DFT results

r2SCAN+D3(BJ)-ATM gives the F6Fr2LuRb(110) surface [Fm-3m] (film 10.2 angstroms in thickness) an ionization energy of 6.51 eV. r2SCAN+rVV10 gives a neutral Te vacancy (site 2 of 2) in a sheet of ordered MoSe1.6Te0.4 (periodic cell with 30 atoms) (remark: doubtful) an ionization energy of 5.31 eV. PBEsol predicts that a (001) surface slab of NaS2Sb (about 11 Å thick, with silver in place of the outermost sodium) has an ionization energy of 5.14 eV. HSE06+D3(BJ) gives a sheet of InGa5Te4S2 [Cm] (3 layers) (remark: doubtful) an ionization energy of 5.59 eV. HISS predicts that the Al3RhS6(11-20) surface [R-3] (film 12.0 angstroms in thickness) has an ionization energy of 7.50 eV. r2SCAN+rVV10 predicts that the (010) surface of Si2CGe [Cm] (10.0 Å film) has an ionization energy of 4.88 eV. HSE06 gives a neutral O vacancy (next to 3 Pd) in a sheet of GeO6Pd2 (periodic cell with 27 atoms) (remark: doubtful) an ionization energy of 8.47 eV. PBEsol predicts that the (100) surface of CdHg2S3 [Imm2] (12.4 Å film) has an ionization energy of 5.67 eV.